Q: What does DFT (r2SCAN) give for MoSn₁₅Ge₁₆Si₃₁N (P1)?
A: The bulk modulus B0 is 73 GPa.